DFT results

rev-vdW-DF2 gives HfRuI6 (space group P-31m) a lowest optical phonon at the zone centre (negative if imaginary) of -48.42 cm⁻¹. r²SCAN gives SrPdP (space group P63/mmc) a formation energy of -1.12 eV per atom. GGA-PBEsol predicts that stannite HgCu2SiTe4 (under uniaxial strain of +2% in the [100] direction, other dimensions fixed) has an energy relative to the unstrained cell of 2.434 meV/atom and a uniaxial stress, positive in tension of 1.447 GPa. DFT-LDA predicts that orthorhombic Al2B3As3Sb2 (space group Imm2) has a calculated band gap of 0.00 eV.